Simulation summary

crystal  space group  case  functional  surface energy [J/m²]
Pb2SeTe(100) surface  C2/m, no. 12  film 7.2 angstroms in thickness  DFT-PBEsol  0.4